Simulation summary

With DFT (PBEsol), we obtain for Ag2ZnCl4 (Fmm2) an average volume per atom of 26.3 Å^3/atom.
With DFT-LDA, we obtain for Al6NPAs4 (Pm) an E_f of -0.58 eV atom⁻¹.
Calculations on BaCaAsBr (R-3m) with SevenNet-0 (machine-learned potential) (remark: without LO-TO splitting) yield a highest optical phonon frequency at Γ of 177 1/cm.
With HSE06 hybrid DFT, we obtain for Mo3Co2NiSi3 (P3m1) (+1% [1-100] uniaxial strain) an average volume per atom of 13.9 Å^3/atom.
With DFT (PBEsol), we obtain for HfTi2MoC2N2 (C2) (Imm2 atomic arrangement) a density of states within about 0.4 eV of the Fermi energy of 0.367 states/eV per atom.
With DFT-LDA, we obtain for C2HCl5 (Pnma) (under 1.5 GPa) an electron band mass of 2.35 m₀.
With DFT (PBEsol), we obtain for MgScAu4Zn2 (R3m) (R3m order with 75% unlike pairs) an E_f of -0.50 eV atom⁻¹.
With B3LYP, we obtain for Hg3Zn3Se4Te2 (P3m1) (ε_biax = +2% in the (0001) plane) (remark: doubtful: the k-mesh, or the interpolation on it, may be too coarse) a computed E_gap of 0.31 eV.